First-principles data

We ran r2SCAN (VASP) on Al_Si at the ISF on the (111) plane in silicon in Fd-3m (net charge -1 e) (remark: not checked against measurements) and found that its segregation energy at the site closest to the fault plane (negative = bound) is -0.053 eV.
We ran DFT-r2SCAN on Hf<sub>0.5</sub>Zr<sub>0.5</sub>O<sub>2</sub> (polar orthorhombic, Pca2_1) with Y on 6.25% of cation sites and O-site vacancies of which 1.56% of O sites are compensating and 1.56% uncompensated (no applied stress, one quasirandom Hf<sub>15</sub>Zr<sub>15</sub>Y<sub>2</sub>O<sub>62</sub> supercell, lowest-energy route found for polarity inversion of 32 f.u., path unconstrained) (remark: not checked against measurements; its saddle is one of uniform reversal; a path that begins at a vacancy wasn't tried) and found that its activation barrier for ferroelectric switching is 32.8 meV per formula unit.
When PF<sub>3</sub> adsorbed on Al/Rh-terminated RhAl(110) (cell cross-section 1.01 nm^2) is calculated with rev-vdW-DF2, the work function Φ at 1.0 nm⁻² is 5.18 eV, the layer-averaged Bader charge of the adsorbates at a surface density of 1.0 nm⁻² is -0.03 e, the work function Φ at 2.0 nm⁻² is 5.25 eV, the layer-averaged Bader charge of the adsorbates at a surface density of 2.0 nm⁻² is -0.02 e, the work function Φ at 3.0 nm⁻² is 5.28 eV and the layer-averaged Bader charge of the adsorbates at a surface density of 3.0 nm⁻² is -0.01 e.
When an O atom (bonded to 2 In and 1 Ga; 1.77 Å from the defect) at interstitial H (charge -1; as a hydroxyl; nearest metals In at 2.6 Å, In at 2.8 Å, In at 2.8 Å, In at 2.9 Å and Ga at 3.0 Å) in In-Ga-O in the amorphous phase (In:Ga at. ratio 3:1) is calculated with LAK on r2SCAN geometries (remark: such values missed their lab check; a learned potential made the glass; the structure isn't a minimum in HSE06; it may ionize in a larger cell; metals trap two of the electrons, and in HSE06 such forms are almost never as stable as charge +1; includes a lasting rearrangement of the glass), the NQCC C_Q for ¹⁷O is 4.66 MHz.
We ran B2GP-PLYP-D3(BJ)//ωB97X-D3(BJ) on the ionizing electron collision with gas-phase CH<sub>2</sub>=NH that yields the HCNH cation, a neutral H atom and 2 free electrons (parent molecule: methanimine) (remark: this method's mean absolute error is over its lab check's limit) and found that its E<sub>th</sub> (thermochemical, 0 K) is 10.98 eV.
We ran DFT-r2SCAN on RuAl in Pm-3m (in shear on (110) along [001], other stresses relaxed) (remark: run without spin, though a magnetic state lies lower at the highest stress; past the first instability in r2SCAN) and found that its shear force per unit deformed area at 21% shear strain is 18.7 GPa, its shear force per unit deformed area at 24.5% shear strain is 18.7 GPa and its shear force per unit deformed area at 28% shear strain is 18.3 GPa.
When AlBr<sub>2</sub>⁺ formation from gaseous AlClBr<sub>2</sub>⁺ by neutral loss of Cl is calculated with ωB97M-V//ωB97X-D3(BJ) (remark: not checked against measurements), the fragmentation energy at 0 K is 1.90 eV.
When the hcp Ru(0001) / about 10 Å of melt-quenched TaN / hcp Ru(0001) junction (lowest-energy structure of 3 small-cell samples, stack written from bottom to top, close-packed directions parallel) is calculated with DFT-r2SCAN (remark: a learned potential made the glass), the mean Bader charge of the interlayer's Ta atoms is 1.77 e and the mean Bader charge of the interlayer's N atoms is -1.65 e.
We ran r2SCAN+rVV10 on a Ta atom (bonded to 5 F, and to Ru of the surface) of intact adsorbed TaF5 on clean Ru(0001) surface (0.99 nm⁻² coverage) and found that its distance from Ta to its nearest bonded F neighbour is 1.87 Å, its distance from Ta to its farthest bonded F neighbor is 2.00 Å, its length of the Ta-Ru bond to the substrate is 2.69 Å and its perpendicular height above the outermost heavy atom of the adsorbate-free substrate is 2.5 Å.
We ran r2SCAN + T-matrix and Boltzmann transport on Y<sub>Zn</sub> in wurtzite zinc(II) oxide (q = +1, w/o free-carrier scattering, directional avg.) (remark: this method missed its lab check on dopants that give free carriers; the defect's scattering is probably a little low) and found that its n<sub>defect</sub> for a 10% reduction in κ<sub>L</sub> at 300 K is 1.1e+19 cm⁻³ and its n<sub>defect</sub> for a 50% reduction in κ<sub>L</sub> at 300 K is 2.3e+20 cm⁻³.
We ran ωB97M-V//ωB97X-D3(BJ) on the gas-phase dissociative ionization e⁻ + Ga(tBu) → Ga + tBu⁺ + 2 e⁻ (remark: not checked against measurements) and found that its E<sub>th</sub> (thermochemical, 0 K) is 8.74 eV.
We ran DFT-r2SCAN on the Σ7 (21-30)[0001] symmetric tilt grain boundary in hcp Ti (remark: this method missed its lab check; a lower structure may exist; may depend on the cell's size) and found that its grain boundary energy per unit area is 0.486 J/m2 and its excess volume divided by interface area, δV is -0.04 Å.
We ran detailed balance with unit sticking on RPBE//rev-vdW-DF2 on SiF2I2 adsorbed on Si-terminated Mo3Si(110) (remark: the same calculation in rev-vdW-DF2 missed its lab check on binding energies; some starts fell apart, so it may be short-lived) and found that its log10 of the thermal desorption rate constant k<sub>des</sub> in s⁻¹ at 200 °C is 12.2, its log10 of the thermal desorption rate constant k<sub>des</sub> in s⁻¹ at 300 °C is 13.0 and its log10 of the thermal desorption rate constant k<sub>des</sub> in s⁻¹ at 400 °C is 13.5.
When Si_Ir at the ISF on the (111) plane in iridium in Fm-3m is calculated with DFT-r2SCAN, the Bader charge of Si at the site nearest the fault plane is 1.01 e, the shortest interatomic distance from Si at the site adjacent to the fault plane (closest site) is 2.662 Å, the Q<sub>Bader</sub>(Si), far from the fault is 1.00 e, the distance between Si and its closest neighboring atom, far from the fault is 2.69 Å and the V<sub>rel</sub> (far from the fault) is -1.8 Å3.
We ran r2SCAN+rVV10 on wurtzite Al<sub>0.75</sub>Sc<sub>0.25</sub>N containing 8.33 at.% lutetium relative to total cations (no applied stress, one quasirandom Al<sub>32</sub>Sc<sub>12</sub>Lu<sub>4</sub>N<sub>48</sub> supercell, lowest-energy route found for polarity inversion of 48 f.u., path unconstrained) (remark: not checked against measurements) and found that its activation barrier for ferroelectric switching is 67.0 meV per formula unit.
We ran LAK ΔSCF on r2SCAN geometries on an O atom (bonded to 1 W at 1.85 Å and 1 Hf at 1.96 Å with an angle of 126°; 1.5 Å into the orthorhombic Hf0.5Zr0.5O2 from the electrode's outer plane that the polarization points away from) in a stack of orthorhombic Hf<sub>0.5</sub>Zr<sub>0.5</sub>O<sub>2</sub> sandwiched between W(001) electrodes with 6.0 additional O atoms/nm² (remark: atoms' shifts narrowly missed their lab check; one small model of the interface; the stack has a lower, rebuilt form; the shift's zero is unsure by a few tenths of an eV) and found that its O 1s BE shift (vs. mean line in orthorhombic Hf<sub>0.5</sub>Zr<sub>0.5</sub>O<sub>2</sub>, 3–5.5 Å from the metal) is -0.58 eV.